Simulation summary

Task: estimate the r²SCAN+U+rVV10 result for Na2CuV2F14 [No. 4].
Answer: net magnetic moment μ 0.00 μB per atom

Q: What does r²SCAN+U give for K3Mn2As2F13 [C2/m]?
A: The formation energy per atom is -2.73 eV per atom.